DFT results

crystal	symmetry	system	method	remark	result
Y4AgHg2In	R-3m	(11-20) surface, 7.8 Å film	LDA	doubtful: it includes the strain energy of another functional's geometry	specific surface energy 1.3 J/m²
HgGeN2	P3m1	Li substituting for Hg, 25% Li	PBEsol	-	a 3.199 Å; cell length c 5.857 Å; average distance from the impurity site to the 4 nearest atoms 2.031 Å; atomic volume change ΔΩ/Ω_0 -5.433 %